{"compound": "V₆ReO₁₂", "space_group": "No. 148", "method": "PBE+U", "maximum spin magnetic moment on a single atom [μ_B]": 1.870}
{"compound": "zinc-blende SiGe", "space_group": "F-43m", "method": "r²SCAN", "volume per atom [Å³ per atom]": 21.5}
{"compound": "MnFeB₂", "space_group": "No. 11", "method": "LAK", "theoretical bandgap energy [eV]": 0.00}
{"compound": "BaLaCo₂O₆", "space_group": "No. 123", "system": "FM", "method": "GGA-PBEsol", "remark": "doubtful", "maximum spin magnetic moment on a single atom [μ_B]": 1.694}
{"compound": "quartz-type germanium dioxide", "method": "rSCAN", "theoretical lowest direct band-gap energy E_dir [eV]": 4.157, "measured": "band gap 6.6 eV (hexagonal, quartz type)"}
{"compound": "Pb₂TiRuO₆", "space_group": "No. 25", "method": "SevenNet-0 (machine-learned potential)", "wavenumber of the lowest-lying optical phonon at the Brillouin zone centre (negative if imaginary) [cm^-1]": 14.12}
{"compound": "HfSi₃C₂Ge₂", "space_group": "No. 156", "method": "r2SCAN+rVV10", "volume per atom [Å³ per atom]": 14.9}
{"compound": "Cu₄InGa₃O₈", "space_group": "No. 164", "system": "+2% biaxial (101̄0) strain at constant perpendicular cell length", "method": "GGA-PBEsol", "conduction-band effective mass [mₑ]": 0.48}
{"compound": "Cu₂ScAlO₄", "space_group": "No. 10", "method": "GGA-PBEsol", "volume per atom [Å³ per atom]": 11.3}
{"compound": "AlBNP", "space_group": "No. 156", "method": "LDA", "formation energy from the elements [eV/atom]": -0.51}
{"compound": "NbCr₂MoP₄", "space_group": "No. 6", "system": "6 GPa", "method": "GGA-PBE", "lattice parameter along the a axis [angstrom]": 5.460, "length of lattice vector b [angstrom]": 3.132, "c [angstrom]": 6.641, "mass density [g/cm³]": 6.304, "average nearest-neighbor distance ⟨dNN⟩ [angstrom]": 2.342}
{"compound": "InGaAl2O6", "space_group": "R3", "method": "PBE+D3(BJ)", "conduction-band effective mass [mₑ]": 0.28}
{"compound": "ScTlS₂", "space_group": "No. 194", "method": "LDA", "volume per atom [Å³ per atom]": 21.5}
{"compound": "Ga4N3P", "space_group": "P-43m", "method": "GGA-PBEsol", "theoretical bandgap energy [eV]": 0.00}
{"compound": "A15 V₃Pb", "space_group": "No. 223", "system": "under uniaxial strain of +1.6% in the [111] direction", "method": "SevenNet-0 (machine-learned potential)", "energy difference ΔE with respect to the unstrained lattice [meV/atom]": 0.757, "uniaxial stress (tension positive) [GPa]": 0.958}
{"compound": "vanadium disulfide (VS₂)", "space_group": "No. 164", "method": "rev-vdW-DF2", "DOS near EF (about ±0.2 eV) [states/eV per atom]": 0.726, "mean carrier speed at the Fermi energy [10⁵ m/s]": 3.160, "GH [GPa]": 37.93, "Young's modulus (Voigt–Reuss–Hill average) [GPa]": 91.05, "C11 [GPa]": 183.4, "C12 [GPa]": 31.26}